crystal & space group & method & remark & result \\
\hline
Ag2FeGeS4 & No. 121 & DFT-r2SCAN & - & Ge quadrupolar coupling constant C_Q (absolute value) 5.25 MHz; position of the highest-frequency peak in the germanium NQR spectrum 0.875 MHz; principal EFG component V_zz at the S site 13.1 ×10²¹ V/m²; asymmetry parameter η of the S EFG tensor 0.33; S quadrupolar coupling constant C_Q (absolute value) 22.0 MHz; position of the highest-frequency peak in the sulfur NQR spectrum 11.2 MHz \\
Mg2NbPd3Sb3 & No. 9 & DFT-HSE06 & - & calculated E_gap 0.7 eV \\
Sc3C2 & No. 167 & DFT-r2SCAN & metallic, and in good metals electrons carry most of the heat & ratio of bulk to shear moduli (K/G) 2.01; longitudinal sound velocity 7.94 km s⁻¹; v_t 4.34 km s⁻¹; average acoustic velocity 4.84 km s⁻¹; Debye temperature (Θ_D) 581 K; κ_min 1.5 W/mK \\
CaBi3O(PO4)3 & No. 11 & r2SCAN shifted to the HSE06 gap + SOC & - & optical absorption edge at 1 μm⁻¹ (direct transitions only) 3.54 eV; calculated absorption edge offset above E_g 0.65 eV; optical absorption edge at 10 μm⁻¹ (direct transitions only) 4.03 eV; linear absorption coefficient (direct transitions, 589 nm) 0.00 per μm; limiting efficiency of a 0.5-micrometre-thick solar cell based on the direct absorption spectrum 2.5 % \\